Simulation summary

compound & symmetry & system & method & remark & result \\
\hline
(10-16)/(10-16) symmetric tilt interface with common [1-210] axis between two grains of hcp Hf & - & - & r2SCAN & not checked against measurements & ideal work of separation 3.14 J/m^2 \\
first transition state for In–O bond cleavage in InF2(H2O)-OIn(OH)2(H2O) (In2O3 cluster model) by H3PO4 in water & - & 3 further explicit waters, etchant at 1 mol/L, a path on which the metal first binds the new group; at this point: In-O forms & ωB97M-V/SMD//B3LYP-D4 & - & Wiberg index of the scissile In–O bond to the leaving group 0.43; q_IAO(central In) 1.68 e; charge of the departing O atom in the intrinsic atomic orbital basis -0.88 e; WBI of the forming In–O bond 0.08 \\
splitting of chemisorbed SiBr2I2 into adsorbed SiBr2I and an iodine adatom on Si-terminated Mo5Si3(110) & - & - & r2SCAN+rVV10//rev-vdW-DF2 & not checked against measurements & surface reaction energy ΔE, each adsorbate in its own cell -0.38 eV \\
a Si dangling bond (backed by two C and one O) near the interface of SiO2 on 3C-SiC(001) & - & 0.8 Å into the 3C-SiC from interface 1, Fermi level at the VBM of 3C-SiC, against H2 molecules & HSE06 & one site in one model; not checked against measurements & defect formation energy from the H-passivated site, charge state +1 -0.57 eV; defect formation energy from the H-passivated site, charge state 0 1.17 eV; defect formation energy from the H-passivated site, charge state -1 3.84 eV \\
MgO & - & V_Mg-B_Mg, charge 0, spin 1/2, about Cs symmetry, nucleus: O with 6 Mg at 2.08 to 2.14 Å, 2.93 Å from the atom with the most spin, mean of 2 alike & HSE06 & HSE06, which gave the structure, may spread the hole too far & site-projected net spin of p character (PAW sphere) 0.025 electrons \\
cubic C & Fd-3m & diffusion of the S_C-V_C complex, path: the lowest for long-range travel, charge 0 & PBEsol & the same calculation in r2SCAN missed its lab check & activation volume for migration (positive when the barrier increases with pressure) 4.9 Å³; rate of change of the diffusion barrier with equibiaxial tensile strain in the (001) plane, lowest value over orientations -389 meV/%; dE_m/dε for in-plane biaxial strain, (001) plane (ε > 0 in tension, max. over orientations) 54 meV/%; minimum strain derivative of the migration barrier over orientations, uniaxial stress along [110] (tensile strain positive) -268 meV/%; highest change in migration barrier per unit tensile strain over all orientations, uniaxial stress along [110] 240 meV/% \\
NH2/H-terminated Si(100)-(2×1) (one of each per dimer, all NH2 on one side of the row) & - & etch step (*Si)2(*SiH)Si(NH2) + HF(g) + HF(g) → (*Si)2(*SiH)SiF + HF(g) + NH3(g) (HF replacing NH2, with a second HF as the proton's relay), 1.18 nm² surface cell & HSE06-D3(BJ)//r2SCAN+rVV10 with a ωB97M-V cluster correction & r2SCAN+rVV10 missed its lab check on barriers; a higher saddle may lie on the way; the saddle covers only a later part of the step; the saddle covers only part of the step & reverse activation energy relative to the adsorbed products 0.24 eV \\
W_6 on OH-covered monoclinic HfO2(-111) (terminal OH: 2.3 nm⁻², bridging OH: 2.3 nm⁻²) & - & before reaction with the surface & HSE06+D3(BJ)//r2SCAN+rVV10 & the same calculation in r2SCAN+rVV10 missed its lab check; rests on an intact structure that is metastable against reacting with the surface; a lower structure may have been missed; the flat form isn't level & heaped or upright form energy, taken relative to the flat-lying form -2.73 eV \\
short-circuited VN(111)/wz-ZnO(0001)/VN(111) heterostructure with each electrode terminated by its V plane & - & 8 cation planes thick, rock-salt VN strained to fit the film, single domain, at the interface that the polarization points toward & r2SCAN+rVV10 & not checked against measurements; an electrode reconstructed; an interface reacted; the film reconstructed here & d_int (last cation plane of the film to first plane of the electrode) 2.90 angstrom; rumpling of the electrode's first atomic plane 0.08 angstrom; area-normalized Bader charge of the adjacent half-electrode 10.38 e/nm²; average Bader charge of the film's outermost O atoms -1.17 e; max. height of film O above the film's terminating cation layer 1.74 angstrom \\
3C-CSi & F-43m & C_Si-B_Si, 3C polytype, charge 0, spin 1/2, about Cs symmetry, nucleus: B with 3 C at 1.64 Å, part of the defect, 2.61 Å from the atom with the most spin & r2SCAN on HSE06 geometries & - & nuclear quadrupole coupling constant of ¹¹B 3.98 MHz; integrated spin magnetization in the atom's Voronoi volume 0.022 electrons \\
P21/c ZrO2 with 18.8% of the cations replaced by Ho, charge-balanced by O vacancies at 4.69% site concentration & - & 0 GPa, Zr26Ho6O61 quasirandom supercell, single configuration & HSE06 & not checked against measurements & mean optical dielectric constant 4.30 \\
product complex of the gas-phase protolysis Ti(N(CH3)2)3Cp + HI → Ti(N(CH3)2)3I + CpH & - & calculated as a singlet & PW6B95-D3(BJ)//ωB97X-D3(BJ) & not checked against measurements & relative enthalpy at 298 K (vs. separated reactants) -63.0 kJ mol⁻¹ \\
wurtzite GaN with Ca on 8.33% of the cation sites and Ti on 8.33% of the cation sites & - & (0001) film at 0% biaxial strain, one quasi-random Ga40Ca4Ti4N48 cell & r2SCAN+rVV10 & this method missed its lab check & ordinary component of the high-frequency dielectric tensor, E ⊥ c 5.77; ε∞ (E ∥ c) 6.01 \\
Si0.5Ge0.5(100) with Si–OH and Ge–H on each Si–Ge dimer, placed on alternate sides of the dimer row & - & reaction O-H* + ZnEt2 → O-ZnEt* + C2H6 (first ligand exchange), 1.22 nm² surface cell & r2SCAN+rVV10 & not checked against measurements; one random arrangement of the alloy & energy of adsorption before reaction, with negative values for bound states -0.83 eV; reaction energy after desorption of the gaseous product, relative to the separated reactants -1.46 eV; energy of reaction from isolated reactants to adsorbed products, before any product desorbs -1.71 eV; E_des of the gaseous product 0.25 eV \\
β-phase ZrF4(-111) & - & ligand transfer F* + Hhfac → hfac* + HF, which hands hfac to a top Zr atom (originally bonded to 6 F), 1.80 nm² surface cell & r2SCAN+rVV10 & not checked against measurements & energy of adsorption before the reaction step (negative if bound) -1.06 eV; ΔEr from isolated reactants to desorbed products -0.15 eV; energy of reaction from the isolated reactants to the adsorbed products, without desorption -0.32 eV; desorption energy (E_des) of the gas-phase product 0.17 eV \\
a-In–Ga–Zn–O with cation ratio In:Ga:Zn = 3:2:1 & - & H atom (neighbours Ga at 1.60 Å (which has 3 O), Zn at 2.24 Å (4 O); nearest O at 2.53 and 2.54 Å) at an O vacancy with one H 2.0 Å away (charge -1; as H on metal; the missing O was bonded to 3 In and 1 Ga; the metals nearest to the vacant site are Ga at 1.8 Å, In at 1.8 Å, In at 2.2 Å, In at 2.4 Å and Ga at 3.8 Å) & r2SCAN & such values missed their lab check, which had only other elements; a learned potential made the glass; it may ionize in a larger cell; metals trap two of the electrons, and in HSE06 such forms are almost never as stable as charge +1 & ²H C_Q 0.068 MHz; quadrupolar asymmetry 0.10 \\